| formula | case | theory | remark | segregation energy relative to the middle of the film (negative if favorable) [eV per N] |
|---|---|---|---|---|
| unsupported 6-cation-layer HfO2 (001) slab cleaved from the antipolar Pbca phase | indexed on a 10.0 × 5.2 × 5.0 Å cell, bare, doped with 2 N for O and 1 O vacancy per 52 Å² cell, dopants in the second cation layer | one-shot HSE06 on r2SCAN+rVV10 orbitals and geometries | the same calculation in r2SCAN+rVV10 missed its lab check; includes a move of the O vacancy to the surface; includes a rearrangement of a face with the dopants in the middle | -0.601 |
| slab model of the tetragonal Hf0.5Zr0.5O2 (101) surface (P42/nmc, free-standing, 6 cation layers) | indexed on a 3.6 × 3.6 × 5.2 Å cell, Hf and Zr in alternate planes, bare, doped with 1 N for O and 1 F for O per 45 Å² cell, dopants in the second cation layer | r2SCAN on r2SCAN+rVV10 geometries | the same calculation in r2SCAN+rVV10 missed its lab check; the doped film is only metastable; the doped film is only metastable with the dopants in the middle | -0.489 |